Calculated properties

Crystal, Symmetry, Functional, Result
LiSrBr3, C2/c, r2SCAN+rVV10, computed direct gap E_g^dir 4.98 eV
Ba₃Sn₄Bi₄, #71, r2SCAN+rVV10, Ba 5d contribution to N(E_F) in states per eV per Ba atom 0.23; Sn 5s contribution to N(E_F) in states per eV per Sn atom 0.046; Sn 5p contribution to N(E_F) in states per eV per Sn atom 0.37; Bi 6s contribution to N(E_F) in states per eV per Bi atom 0.043; Bi 6p contribution to N(E_F) in states per eV per Bi atom 0.34